Calculated properties

Task: estimate the r2SCAN result for a (101)-oriented CuBe$_{2}$GaS$_{4}$ surface (I$\bar{4}$2m, tetragonal).
Answer: surface energy 0.7 J/m2

Task: estimate the r2SCAN result for a (100)-oriented Ba$_{3}$In$_{3}$N$_{5}$ surface (C2/c, monoclinic).
Answer: surface energy 0.5 J/m2

Q: What does r2SCAN give for a (20$\bar{2}$1)-oriented HfTaNi$_{6}$ surface (P$\bar{6}$m2, hexagonal) (spin-paired calculation)?
A: The surface energy is 2.6 J/m2.

Q: What does r2SCAN give for a (011)-oriented BaCdGa$_{4}$O$_{8}$ surface (Imm2, orthorhombic)?
A: The surface energy is 1.1 J/m2.

Task: estimate the r2SCAN result for the (10-10) surface of Li2BaPb3 (P6/mmm).
Answer: surface energy 0.5 J/m2

Q: What does r2SCAN+U give for a (001)-oriented Ca$_{2}$TaMoO$_{6}$ surface (P2$_{1}$/c, monoclinic)?
A: The surface energy is 1.4 J/m2.

Q: What does r2SCAN give for a (111)-oriented Y$_{2}$GeP surface (Cmcm, orthorhombic)?
A: The surface energy is 0.9 J/m2.

Task: estimate the r2SCAN result for a (100)-oriented LaEr$_{2}$Si$_{4}$ surface (Immm, orthorhombic).
Answer: surface energy 1.1 J/m2

Task: estimate the r2SCAN result for a (110)-oriented FeB-type HfSi surface.
Answer: surface energy 1.9 J/m2

Task: estimate the r2SCAN+rVV10 result for a (101)-oriented Hf$_{2}$Zn surface (I4/mmm, tetragonal).
Answer: surface energy 2.3 J/m2

Task: estimate the r2SCAN result for the (001) surface of Ru3Si (P4/mmm).
Answer: surface energy 2.5 J/m2

Task: estimate the r2SCAN result for a (100)-oriented Zr$_{3}$SiO$_{8}$ surface (I$\bar{4}$2m, tetragonal).
Answer: surface energy 1.5 J/m2

Task: estimate the r2SCAN result for the (011) surface of MgCoZn (Imma).
Answer: surface energy 1.5 J/m2

Q: What does r2SCAN give for a (100)-oriented Ra$_{2}$Sn surface (Pnma, orthorhombic)?
A: The surface energy is 0.4 J/m2.

Task: estimate the r2SCAN result for a (110)-oriented Sr$_{2}$Au$_{5}$Zn$_{5}$ surface (Cmmm, orthorhombic).
Answer: surface energy 0.8 J/m2

Task: estimate the r2SCAN result for a (001)-oriented Zr$_{3}$GaN surface (Cmcm, orthorhombic).
Answer: surface energy 2.1 J/m2

Task: estimate the r2SCAN result for a (210)-oriented MgAg$_{2}$In surface (Fm$\bar{3}$m, cubic).
Answer: surface energy 0.9 J/m2

Task: estimate the r2SCAN result for the (301) surface of PrPd4Sb2 (P42/mnm).
Answer: surface energy 1.1 J/m2

Task: estimate the r2SCAN+rVV10 result for a (100)-oriented Th$_{2}$Rh$_{2}$Hg surface (P4/mbm, tetragonal).
Answer: surface energy 1.5 J/m2

Q: What does r2SCAN give for the (011) surface of K3PS4 (Pnma)?
A: The surface energy is 0.2 J/m2.

Q: What does r2SCAN give for a (01$\bar{1}$8)-oriented Y$_{2}$Zr$_{2}$N$_{3}$ surface (R$\bar{3}$m, rhombohedral)?
A: The surface energy is 1.2 J/m2.

Q: What does r2SCAN give for a (001)-oriented ScP$_{5}$O$_{14}$ surface (Pnma, orthorhombic)?
A: The surface energy is 0.3 J/m2.

Q: What does r2SCAN give for a (110)-oriented Sc$_{3}$AsTe$_{3}$ surface (I4$_{1}$32, cubic)?
A: The surface energy is 0.5 J/m2.

Task: estimate the r2SCAN result for a (100)-oriented Ir$_{3}$B$_{2}$ surface (Fdd2, orthorhombic).
Answer: surface energy 2.0 J/m2